DFT results

When monoclinic Ag<sub>2</sub>CO<sub>3</sub> (uniaxially strained by +1% along [001]) is calculated with evGW@r2SCAN, the calculated smallest direct gap is 3.625 eV.
We ran BEEF-vdW on Ba2SrRuS6 (I4/m) and found that its magnetic moment is 0.01 μ_B/atom.
When rhombohedral TiSeHBr (R3m, no. 160) is calculated with r2SCAN+D3(BJ), the elastic stiffness c13 is 8.55 GPa, the elastic stiffness c33 is 45.57 GPa, the elastic stiffness c44 is 9.50 GPa and the Hill-averaged Poisson ratio is 0.256.
When orthorhombic niobium ruthenium iridium oxide (Nb<sub>2</sub>RuIrO<sub>8</sub>) (Imm2, no. 44) (+0.5% (001) biaxial strain) is calculated with LDA, the DOS near E<sub>F</sub> (about ±0.4 eV) is 0.349 states/eV per atom, the spin polarization P close to the Fermi level is -7.32 %, the largest on-site spin moment is 0.281 μ_B, the E(ε) − E(0) is 0.652 meV/atom and the average in-plane stress (tensile positive) is 2.035 GPa.